First-principles data

1. orthorhombic MgZnF4 [Cmmm, no. 65], (100) surface plane, 6.7 Å film: HSE06@PBE computed smallest direct gap 6.741 eV